CrB4 [Immm] (crystal structure from r²SCAN, cell edges a, b, c in order of increasing length) was studied in DFT (r2SCAN) (remark: the lattice has imaginary phonons at 295 K in one or more functionals), where its average carrier speed at the Fermi level equals 4.83 ×10⁵ m/s. Y2Rh3Sn5 [Cmc21] (r2SCAN structure, axes a < c < b) was studied in hybrid DFT (HSE06), where its average carrier speed at the Fermi level equals 5.68 ×10⁵ m/s.